Computed values

Al2CoTi(11-20) surface (space group R-3m, rhombohedral), 4.1 Å thick film by EAM (force field) -> surface energy 1.4 J/m2
dirhodium trioxide(II), (100) facet, 3.6 Å thick film by rev-vdW-DF2 (remark: doubtful: it includes the strain energy of another functional's geometry) -> surface energy 1.7 J/m2
Al8Cu(110) surface (space group I4/mmm, tetragonal), 11.9 Å thick film by PET-OMAD-S (machine-learned potential) -> surface energy 1.0 J/m2
CoTi(010) surface (space group Pnma, orthorhombic), 10.2 Å thick film by PBEsol (remark: doubtful: this method may have relaxed the cell to another structure than the given one) -> surface energy 2.6 J/m2
ordered InP0.4As0.6(100) surface (space group I-4m2, tetragonal), 4.2 Å thick film by PBEsol -> surface energy 0.5 J/m2
Cu2LuSi2(100) surface (space group I4/mmm, tetragonal), 7.7 Å thick film by PBEsol -> surface energy 1.9 J/m2
Cl4K2Ni(100) surface (space group I4/mmm, tetragonal), 11.8 Å thick film by HSE06 (remark: doubtful: the cells may be in different spin or electronic states, so their differences needn't come from the stated change) -> surface energy 0.2 J/m2
Ga3Sr2Zn6(10-10) surface (space group P-62m, hexagonal), 6.7 Å thick film by PBEsol -> surface energy 0.8 J/m2
AgSn4(101) surface (space group P4/nbm, tetragonal), 8.8 Å thick film by r2SCAN -> surface energy 0.4 J/m2
MnGa2O4 (space group C2/m), (110) surface, 14.3 Å film by PET-OMat-S (machine-learned potential) (remark: not the ground state) -> surface energy 0.8 J/m2
CGe2(110) surface (space group I4_1/amd, tetragonal), 3.7 Å thick film by rMS-RPBEl (remark: doubtful: it includes the strain energy of another functional's geometry) -> surface energy 1.3 J/m2
H2O5V2(100) surface (space group C2/m, monoclinic), 11.9 Å thick film by MACE-MPA-0 (machine-learned potential) -> surface energy 0.5 J/m2
BaFeIO6(11-20) surface (space group P312, trigonal), 7.9 Å thick film by PET-OMat-S+D3(BJ) (machine-learned potential) (remark: not the ground state) -> surface energy 1.2 J/m2
CoHf5Ru4(110) surface (space group P4/mmm, tetragonal), 9.1 Å thick film by BEEF-vdW (remark: doubtful: it includes the strain energy of another functional's geometry) -> surface energy 2.3 J/m2
AuInPd4(010) surface (space group C2/m, monoclinic), 7.8 Å thick film by r2SCAN+SOC (remark: doubtful: it includes the strain energy of another functional's geometry) -> surface energy 1.5 J/m2
Bi2F2OS(110) surface (space group Pmc2_1, orthorhombic), 3.4 Å thick film by HISS+SOC (remark: doubtful: it includes the strain energy of another functional's geometry) -> surface energy 0.2 J/m2
Pd5Se(010) surface (space group C2/m, monoclinic), 8.7 Å thick film by r2SCAN+D3(BJ) -> surface energy 1.5 J/m2
Pb4S5Sn(100) surface (space group C2/m, monoclinic), 12.0 Å thick film by HSE06 -> surface energy 0.3 J/m2
CsNaTe(100) surface (space group P4/nmm, tetragonal), 7.9 Å thick film by r2SCAN -> surface energy 0.3 J/m2
CrRh4(110) surface (space group I4/m, tetragonal), 4.2 Å thick film by PBEsol+SOC -> surface energy 3.0 J/m2
Br4F2Rb2Ta(110) surface (space group C2/m, monoclinic), 17.8 Å thick film by r2SCAN -> surface energy 0.1 J/m2
Li2CaI4 (space group C2/m), (110) surface, 13.0 Å film by PBEsol -> surface energy 0.2 J/m2
CdHg2S3(100) surface (space group Imm2, orthorhombic), 4.1 Å thick film by HSE06 -> surface energy 0.2 J/m2
InPd3(0001) surface (space group P6_3/mmc, hexagonal), 9.1 Å thick film by PBEsol -> surface energy 1.5 J/m2
Al3As2InSb2(11-20) surface (space group R3m, rhombohedral), 8.5 Å thick film by MACE-MPA-0+D3(BJ) (machine-learned potential) -> surface energy 0.7 J/m2
Al2As3Ga(11-20) surface (space group P3m1, trigonal), 4.0 Å thick film by PBEsol+D3(BJ) (remark: doubtful: it includes the strain energy of another functional's geometry) -> surface energy 0.9 J/m2
ZnO (space group Pbca), (100) surface, 8.2 Å film by optB88-vdW (remark: doubtful: it includes the strain energy of another functional's geometry) -> surface energy 1.0 J/m2
GaOSc3(110) surface (space group Cmcm, orthorhombic), 9.5 Å thick film by GAM (remark: doubtful: it includes the strain energy of another functional's geometry) -> surface energy 1.6 J/m2
CoNiZnZr(110) surface (space group F-43m, cubic), 4.2 Å thick film by r2SCAN -> surface energy 1.7 J/m2
Ag2HgGeSe4 (space group I-42m), (100) surface, 14.7 Å film by vdW-DF-C09 (remark: doubtful: it includes the strain energy of another functional's geometry) -> surface energy 0.6 J/m2
AsISr2(11-20) surface (space group R-3m, rhombohedral), 9.1 Å thick film by PET-OMAD-S (machine-learned potential) -> surface energy 0.6 J/m2
CoPt2 (space group I4/mmm), (100) surface, 4.0 Å film by EAM (force field) -> surface energy 2.7 J/m2